Compound	Space group	System	Theory	Remark	Result
V8Ni	I4/mmm	-	DFT-HSE06	-	calculated band gap E_g 0.0 eV
Ti2Rh3	I4/mmm	(001) surface, 14.9 Å film	HSE12	-	DOS near E_F (about ±0.2 eV) 0.374 states/eV per atom
IrSi	P21/c	(010) surface, 6.8 Å film	DFT-PBEsol	-	DOS near E_F (about ±0.2 eV) 0.358 states/eV per atom
Ag6Al5 intermetallic	Cm	V_Al (q = 0) (next to 4 Ag and 8 Al), 33-atom cell, Al-rich	DFT-HSE06	doubtful: it includes the strain energy of another functional's geometry	defect formation enthalpy ΔH_f 0.6 eV
indium gallium antimonide In5GaSb6	P1	Sn_In (site 2 of 3), 1 in 15	DFT-PBEsol	-	unit cell dimension a 6.469 Å; unit cell dimension b 7.888 Å; cell parameter along the c axis 9.174 Å; ⟨d⟩ from the doped site to its 4 NNs 2.858 Å; relative change in volume per atom 0.717 %
Cd2P2O7	P-1	V_O (q = 0) (site 5 of 7), 44-atom cell, from the pure elements	DFT-r2SCAN	-	defect formation enthalpy ΔH_f 4.5 eV
Fe4CoIr7 intermetallic	Cmmm	-	DFT-r2SCAN	not the ground state	volume per atom 13 Å^3/atom
CuCo2As2O8	P-1	-	HSEsol	doubtful	calculated maximum bandgap in the neighbourhood of the Fermi energy 2.605 eV
CaWO4	I41/a	Ru substituting for Ca, 1 in 8	DFT-r2SCAN	-	calculated E_LUMO − E_HOMO 0.970 eV
FePd2Au intermetallic	P4/mmm	-	EAM (force field)	-	shear modulus (VRH average) 44.45 GPa; Young's modulus (Voigt–Reuss–Hill average) 122.8 GPa; C11 250.8 GPa; C12 127.4 GPa; C13 159.6 GPa; C33 180.3 GPa
La8Si5As	I-4	-	DFT-r2SCAN	-	unit cell dimension a 9.326 Å; cell parameter along the c axis 9.319 Å
NbMo3S4Se4	P-6m2	-	vdW-DF2	-	compression modulus 42 GPa
Hf3Zr3TaN8	R-3m	neutral Ta-on-Hf antisite, 30-atom cell, from the pure elements	DFT-HSE06	doubtful: it includes the strain energy of another functional's geometry	defect formation enthalpy ΔH_f 1.7 eV
Ge2BiSb3Te8	Pm	-	rev-vdW-DF2	-	volume per atom 32 Å^3/atom
Ca2Pt3Cu intermetallic	R-3m	Ca_Pt (q = 0), 24-atom cell	DFT-r2SCAN	-	DOS near E_F (about ±0.4 eV) 0.400 states/eV per atom
ordered In0.5Al0.5Sb	P-4m2	(100) surface, 6.7 Å film	PET-OMAD-S (machine-learned potential)	-	γ_surf 0.5 J m-2
Ba5Ag intermetallic	P4/mmm	Pt_Ag, 1 in 4	DFT-r2SCAN	-	unit cell dimension a 4.188 Å; cell parameter along the c axis 18.33 Å; ⟨d⟩ from the doped site to its 8 NNs 3.408 Å; relative change in volume per atom -2.029 %
potassium sodium chromium oxide KNa2CrO4	I-42m	(100) surface, 14.4 Å film	DFT-HSE06	-	electron affinity 3.3 eV
Ti3Cr3CN5	P3m1	B_N (site 1 of 5), 1 in 20	DFT-r2SCAN	not the ground state	unit cell dimension a 2.994 Å; cell parameter along the c axis 14.55 Å; ⟨d⟩ from the doped site to its 6 NNs 2.136 Å; relative change in volume per atom 0.590 %
Pb3GeSn8S8Te2Se2	Cm	-	PET-MAD-S 1.6 (machine-learned potential)	-	maximum phonon frequency at Γ (simulation cell) 238.4 cm-1
HgAl2SeTe3	P1	Sb_Se, 1 in 5	B3LYP	-	calculated maximum bandgap in the neighbourhood of the Fermi energy 1.387 eV; calculated E_LUMO − E_HOMO 1.387 eV; net spin magnetisation per cell 1 Bohr magnetons; max. atomic spin moment m_s 0.453 Bohr magnetons
Ta3CSe3	R-3	nanosheet, 1 layer	PET-MAD-S 1.6 (machine-learned potential)	doubtful: it includes the strain energy of another functional's geometry	formation energy -0.8 eV atom⁻¹
silver thallium chromium chloride AgTl2CrCl6	C2/m	(010) surface, 10.3 Å film	DFT-r2SCAN	-	electron affinity 4.9 eV
MnCu2Ga intermetallic	Fm-3m	-	SevenNet-0 (machine-learned potential)	-	lowest optical phonon frequency at Γ (imaginary shown as negative) 117.1 cm-1
PdNi4Cu4 intermetallic	I4/mmm	(110) surface, 10.7 Å film	DFT (LDA)	doubtful: it includes the strain energy of another functional's geometry	γ_surf 2.7 J m-2
ordered Cd0.2Zn0.8S	Imm2	-	PET-OMAD-S (machine-learned potential)	-	lowest optical phonon frequency at Γ (imaginary shown as negative) 53.54 cm-1
ordered AlP0.4Sb0.6	Imm2	V_Sb (q = 0) (site 2 of 2), 30-atom cell	DFT-r2SCAN	-	average outward relaxation of the first-neighbor shell around the defect -0.366 Å; displacement d_max of the most displaced host atom 0.686 Å
BaCuSF	-	(100)-oriented slab, about 8 Å thick	HLE17	-	electron affinity 2.2 eV
copper zinc titanium sulfide Cu2ZnTiS4	Pmn2_1	-	DFT-HSE06	-	volume per atom 19 Å^3/atom
ilmenite-type CdSnO3	-	Lu_Sn, 1 in 8	DFT-PBEsol	-	net spin magnetisation per cell 1 Bohr magnetons; max. atomic spin moment m_s 0.085 Bohr magnetons
LaNiSi2	-	(11-20) film, about 8 Å thick (on the ordered crystal's own axes), with Y for the outermost La	DFT-PBEsol	-	WF 4.2 eV
Co2Pt3Mn4	C2/m	-	MACE-MPA-0 (machine-learned potential)	-	compression modulus 137 GPa